monoclinic La₃ScAs₄Te₄ (#6) | DFT-r2SCAN | cell volume per atom 27.3 Å³ per atom
monoclinic As₂Sb₂Se₃ (#12) | rVV10 | cell volume per atom 26.7 Å³ per atom
tetragonal Hf₂FePdSb₂ (#122) | r²SCAN+rVV10 | cell volume per atom 19.5 Å³ per atom
tetragonal HfMoN (#129) | DFT-HSE06 | cell volume per atom 13.0 Å³ per atom
monoclinic W₂SnS₅Te (#8) | r²SCAN+rVV10 | cell volume per atom 21.7 Å³ per atom
CuIn2AsS2 (I-4m2) | MACE-MPA-0+D3(BJ) (machine-learned potential) | cell volume per atom 23.6 Å³ per atom
orthorhombic Ti₂CoNiGe₂ (#26) | PET-OMat-S (machine-learned potential) | cell volume per atom 13.9 Å³ per atom
orthorhombic GaAl₂As₃ (#31) | DFT-PBEsol | cell volume per atom 22.8 Å³ per atom
monoclinic CoPdAu₂Sn₄ (#12) | MACE-MPA-0 (machine-learned potential) | cell volume per atom 21.0 Å³ per atom
monoclinic InAl₂Ga₂BP₆ (#8) | DFT-HSE06 | cell volume per atom 19.7 Å³ per atom
monoclinic Cu₄Al₄S₄TeSe₃ (#6) | DFT-HSE06 | cell volume per atom 20.9 Å³ per atom
hexagonal Ca₃Sn (#194) | DFT-PBEsol | cell volume per atom 30.1 Å³ per atom
rhombohedral magnesium orthovanadate (#166) | r²SCAN+D3(BJ)-ATM | cell volume per atom 10.8 Å³ per atom
ZrTa2 (P63/mmc) | DFT-r2SCAN | cell volume per atom 20.0 Å³ per atom
orthorhombic BaSrGa₆AlIn (#44) | DFT-PBEsol | cell volume per atom 22.6 Å³ per atom
monoclinic Al₃Ga₃S₆TeSe₂ (#8) | DFT-PBEsol | cell volume per atom 23.1 Å³ per atom
rhombohedral Ta₆Nb₆Pd₃Pt (#146) | DFT-r2SCAN | cell volume per atom 17.3 Å³ per atom
trigonal YHBrI (#164) | SevenNet-0+D3(BJ) (machine-learned potential) | cell volume per atom 23.7 Å³ per atom
monoclinic CaSc₂Zn₉ (#12) | DFT-PBEsol | cell volume per atom 16.4 Å³ per atom
rhombohedral CsRb₂Ag₃Bi₂ (#166) | PBEsol+D3 | cell volume per atom 33.1 Å³ per atom
BiAs3Se3O4 (Amm2) | DFT-r2SCAN | cell volume per atom 17.3 Å³ per atom
rhombohedral AgNiPd₃Sn (#160) | GAM | cell volume per atom 17.1 Å³ per atom
trigonal CaCu₂S₂ (#164) | MACE-MPA-0 (machine-learned potential) | cell volume per atom 17.6 Å³ per atom
trigonal Ca₂TeCl₂ (#164) | PET-MAD-S 1.6 (machine-learned potential) | cell volume per atom 28.3 Å³ per atom
monoclinic MgIn₂ (#8) | PET-OMAD-S (machine-learned potential) | cell volume per atom 23.8 Å³ per atom
monoclinic AlIn₄As₂Sb₃ (#8) | PET-MAD-S 1.6+D3(BJ) (machine-learned potential) | cell volume per atom 30.6 Å³ per atom
monoclinic BaIrPtS₂O₄ (#5) | SevenNet-0 (machine-learned potential) | cell volume per atom 17.9 Å³ per atom
monoclinic Ba₂PtPd (#11) | SG4 | cell volume per atom 28.4 Å³ per atom
triclinic BaAg₂SnSe₂STe (#1) | DFT-PBEsol | cell volume per atom 27.8 Å³ per atom
tetragonal SrPdMnGe₂ (#119) | PET-OMat-S (machine-learned potential) | cell volume per atom 19.1 Å³ per atom
orthorhombic Ag₃Pd₃InSb (#44) | PET-OMAD-S (machine-learned potential) | cell volume per atom 17.0 Å³ per atom
Co4P4Te3Se (Pc) | DFT-r2SCAN | cell volume per atom 16.4 Å³ per atom